crystal & case & method & remark & electric quadrupole coupling constant C_Q of the O-17 nucleus [MHz] \\
\hline
low-density a-InGaZnO$_4$ (ρ = 5.53 g/cm³) & O atom (bonded to 2 In and 1 Ga; 2.69 Å from the defect) at an O vacancy (charge 0; the missing O was bonded to 1 In and 2 Ga; nearest metals Ga at 1.5 Å, In at 1.7 Å, Ga at 2.5 Å, Zn at 3.3 Å and In at 3.4 Å) & HSE06 on r²SCAN geometries & such values missed their lab check; a learned potential made the glass & 5.30 \\